First-principles data

We ran r²SCAN on HfZrTiNi3PdAs4 (space group Pm) and found that its distance between the nearest nickel and arsenic atoms is 2.33 Å, its distance between the nearest palladium and arsenic atoms is 2.48 Å, its distance between the nearest hafnium and arsenic atoms is 2.58 Å, its distance between the nearest titanium and arsenic atoms is 2.66 Å and its distance between the nearest zirconium and arsenic atoms is 2.68 Å.
When Cs3Ca2PuCl9 (space group P-3m1, trigonal) is calculated with r²SCAN+rVV10, the net magnetization is 0.00 μB/atom.